Relaxed structures from a DFT study of one Y atom on free-standing monolayer 1H-MoSe2 with a vacancy of one Mo and all its six Se neighbours

They can include metastable forms and reference structures, such as a clean host or a free molecule. Learned potentials proposed many of the starting structures, and made any amorphous part.

A slab (Mo26Se48Y, net moment 1 μB), relaxed in r2SCAN+rVV10:
75
Lattice="14.8664 8.5831 0 -14.8664 8.5831 0 0 0 17" pbc="T T F"
Se -1.562 4.793 6.793
Se 1.567 4.79 6.797
Se 9.952 7.546 6.793
Se -9.96 7.552 6.79
Se -3.34 13.419 6.802
Se 3.335 13.422 6.799
Se 2.843 1.648 6.931
Se -4.825 4.641 6.886
Se 4.831 4.65 6.883
Se -6.596 7.578 6.871
Se 6.596 7.581 6.875
Se -3.274 7.663 6.876
Se 0 7.745 6.854
Se 3.274 7.666 6.874
Se -8.429 10.443 6.877
Se 8.434 10.44 6.882
Se -5.008 10.497 6.869
Se 5.007 10.499 6.868
Se -1.616 10.636 6.873
Se 1.612 10.637 6.872
Se -6.702 13.292 6.853
Se 6.701 13.294 6.85
Se -0.002 13.803 6.907
Se -2.808 1.625 6.952
Mo 4.706 2.717 8.507
Mo -1.2 3.034 8.502
Mo 1.209 3.016 8.497
Mo -6.528 5.642 8.52
Mo 6.529 5.644 8.522
Mo -3.242 5.715 8.511
Mo 3.246 5.719 8.511
Mo 0.002 5.829 8.514
Mo 11.674 8.129 8.491
Mo -11.706 8.154 8.47
Mo -8.308 8.533 8.499
Mo 8.305 8.533 8.507
Mo -4.96 8.582 8.518
Mo 4.958 8.585 8.518
Mo -1.629 8.688 8.525
Mo 1.629 8.689 8.524
Mo 10.17 11.291 8.511
Mo -6.715 11.408 8.52
Mo 6.714 11.41 8.519
Mo -3.322 11.489 8.502
Mo 3.319 11.492 8.499
Mo -0.002 11.692 8.504
Mo -5.025 14.255 8.503
Mo 5.019 14.261 8.495
Mo -1.921 14.62 8.476
Mo 1.899 14.623 8.467
Y -0.017 0.076 9.519
Se -4.822 4.646 10.15
Se -8.433 10.428 10.147
Se 8.432 10.43 10.149
Se 3.295 13.439 10.146
Se -2.513 1.456 10.159
Se 2.511 1.456 10.168
Se 4.824 4.649 10.152
Se -1.564 4.78 10.21
Se 1.571 4.77 10.2
Se -9.99 7.57 10.163
Se -6.61 7.588 10.154
Se 6.605 7.59 10.157
Se 9.968 7.554 10.189
Se -3.28 7.654 10.161
Se 0.001 7.737 10.189
Se 3.279 7.657 10.162
Se -4.994 10.503 10.157
Se 4.992 10.508 10.156
Se -1.623 10.653 10.156
Se 1.622 10.656 10.154
Se -6.686 13.298 10.178
Se 6.68 13.304 10.173
Se -3.303 13.432 10.159
Se -0.002 14.306 10.206

A slab (Mo26Se48Y, net moment 1 μB), relaxed in r2SCAN+rVV10:
75
Lattice="14.8664 8.5831 0 -14.8664 8.5831 0 0 0 17" pbc="T T F"
Se -8.111 4.682 6.831
Se 8.108 4.681 6.828
Se -1.549 4.824 6.78
Se 1.553 4.831 6.78
Se -9.918 7.512 6.777
Se 9.909 7.513 6.784
Se -0.002 7.803 6.828
Se -3.407 13.407 6.781
Se 3.399 13.412 6.781
Se -2.542 1.472 6.917
Se -4.766 4.608 6.866
Se 4.769 4.607 6.877
Se -6.581 7.558 6.863
Se 6.573 7.562 6.856
Se -3.264 7.687 6.858
Se 3.258 7.698 6.859
Se -12.323 10.049 6.918
Se -8.493 10.406 6.869
Se 8.496 10.408 6.872
Se -5.035 10.495 6.859
Se 5.03 10.5 6.86
Se -1.611 10.729 6.873
Se 1.602 10.735 6.871
Se -0.004 14.223 6.917
Mo -4.595 2.665 8.5
Mo -1.165 3.089 8.5
Mo 1.175 3.091 8.499
Mo -9.775 5.644 8.5
Mo -6.479 5.606 8.5
Mo 6.484 5.617 8.5
Mo 9.77 5.639 8.5
Mo -3.222 5.732 8.5
Mo 3.217 5.746 8.5
Mo 0 5.884 8.499
Mo -11.605 8.05 8.5
Mo 11.61 8.053 8.5
Mo -8.298 8.506 8.5
Mo 8.281 8.5 8.5
Y -14.853 8.586 8.501
Mo -4.958 8.58 8.5
Mo 4.956 8.585 8.5
Mo -1.624 8.741 8.499
Mo 1.616 8.751 8.499
Mo -10.264 11.223 8.5
Mo -6.77 11.389 8.5
Mo 6.767 11.389 8.5
Mo -3.364 11.507 8.5
Mo 3.355 11.51 8.5
Mo -0.002 11.857 8.5
Mo -2.091 14.61 8.5
Mo 2.083 14.604 8.5
Se -2.542 1.472 10.084
Se -4.766 4.608 10.134
Se 4.768 4.607 10.122
Se -6.581 7.558 10.137
Se 6.572 7.562 10.144
Se -3.264 7.687 10.141
Se 3.257 7.698 10.14
Se -12.325 10.049 10.083
Se -8.493 10.406 10.131
Se 8.496 10.408 10.129
Se -5.035 10.495 10.14
Se 5.03 10.5 10.14
Se -1.611 10.729 10.126
Se 1.602 10.735 10.128
Se -0.004 14.221 10.084
Se -8.111 4.682 10.169
Se 8.107 4.681 10.171
Se -1.549 4.825 10.219
Se 1.553 4.831 10.219
Se -9.918 7.512 10.223
Se 9.909 7.512 10.216
Se -0.002 7.803 10.171
Se -3.407 13.407 10.219
Se 3.399 13.412 10.219
